DFT results

Nb2TiSe6 in #12; rVV10; formation enthalpy: -0.88 eV atom⁻¹
Sc5PS4 in Immm; HSE06 (remark: doubtful: it includes the strain energy of another functional's geometry); formation enthalpy: -2.00 eV atom⁻¹
WHfTeS3 in #8; rev-vdW-DF2 (remark: doubtful: it includes the strain energy of another functional's geometry); formation enthalpy: -0.94 eV atom⁻¹
La3ScI4Br4 in Cm; rVV10; formation enthalpy: -1.79 eV atom⁻¹
BaRh2Zn in R-3m; r2SCAN; formation enthalpy: -0.36 eV atom⁻¹
CdCa4O5 in #12; SevenNet-l3i5 (machine-learned potential); formation enthalpy: -2.59 eV atom⁻¹
CaO4 in #10; SevenNet-0 (machine-learned potential) (remark: doubtful: it relaxed to a cell whose proportions differ from the given one's by over 8%); formation enthalpy: -1.13 eV atom⁻¹
PdNb2TeSe5 in #8; rVV10; formation enthalpy: -0.60 eV atom⁻¹
Mg6Pd2Cu in #164; HSE06 (remark: doubtful: it includes the strain energy of another functional's geometry); formation enthalpy: -0.42 eV atom⁻¹
BaCa3Ge2 in #26; optPBE-vdW (remark: doubtful: it includes the strain energy of another functional's geometry); formation enthalpy: -0.65 eV atom⁻¹
Sc2CF2 in #166; SevenNet-l3i5+D3(BJ) (machine-learned potential); formation enthalpy: -2.46 eV atom⁻¹
Mg3PdIn in #12; SCAN+rVV10 (remark: doubtful: it includes the strain energy of another functional's geometry); formation enthalpy: -0.44 eV atom⁻¹